Calculated properties

## Al3Sc (Pm-3m), L12 structure, in hydrostatic tension
RPBE results
remark: past the first instability in r2SCAN
hydrostatic tensile stress at a mean linear strain of 12%: 13.1 GPa
hydrostatic tensile stress at a mean linear strain of 14%: 13.4 GPa
hydrostatic tensile stress at a mean linear strain of 16%: 13.4 GPa
hydrostatic tensile stress at a mean linear strain of 18%: 13.3 GPa
hydrostatic tensile stress at a mean linear strain of 20%: 13.0 GPa

## Al2Pt (Fm-3m), cubic fluorite, under negative hydrostatic pressure
RPBE results
remark: past the first instability in r2SCAN
hydrostatic tensile stress at a mean linear strain of 12%: 18.6 GPa
hydrostatic tensile stress at a mean linear strain of 14%: 18.6 GPa
hydrostatic tensile stress at a mean linear strain of 16%: 18.1 GPa